Simulation summary

Within r2SCAN+rVV10, AcMgBiAs (space group I4/mmm, tetragonal) is found to have a share of sunlight that a flat surface absorbs of 50 %, a plasmonic quality −ε1/ε2 at 555 nm of 0.00, a reflectance at 555 nm of 35 %, a transmittance of daylight through a film 10 nm thick of 44 %, a contrast of the reflectance between polarisations at 555 nm of 13 points and a ratio of the second-greatest to the greatest of the three principal plasma energies of 1. Within r²SCAN, LuPt₂Ga₂ (space group I4/mmm, tetragonal) is found to have a share of sunlight that a flat surface absorbs of 32 %, a plasmonic quality −ε1/ε2 at 633 nm of 1.33, a reflectance at 633 nm of 73 % and a transmittance of daylight through a film 10 nm thick of 50 %. Within r²SCAN, Nb₂CSe₂ (space group P3̄m1, trigonal) is found to have a share of sunlight that a flat surface absorbs of 52 %, a plasmonic quality −ε1/ε2 at 633 nm of 0.00, a reflectance at 633 nm of 41 % and a transmittance of daylight through a film 10 nm thick of 36 %. Ni2Be2Al (space group I4/mmm) was studied in r²SCAN, where its share of sunlight that a flat surface absorbs equals 44 %, its plasmonic quality −ε1/ε2 at 555 nm equals 0.00, its reflectance at 555 nm equals 47 %, its transmittance of daylight through a film 10 nm thick equals 31 %, its contrast of the reflectance between polarisations at 555 nm equals 1 points and its ratio of the second-greatest to the greatest of the three principal plasma energies equals 1.